Simulation summary

We ran r2SCAN molecular dynamics on the recoil ejection of H from the surface of α-cristobalite SiO2(101) with 4.9 OCH3 per nm² (single trajectory, topmost H bonded to 1 surface C atom and given 4.96 eV of kinetic energy along the outward normal, 1.63 nm² supercell, T = 0 K) and found that its force pulling the H back (at 1.88 fs) is 4.39 eV/Å, its force pulling the H back (at 4.51 fs) is 2.35 eV/Å, its force pulling the H back (at 8.66 fs) is 0.76 eV/Å, its force pulling the H back (at 14.52 fs) is 0.29 eV/Å and its force pulling the H back (at 21.93 fs) is 0.10 eV/Å.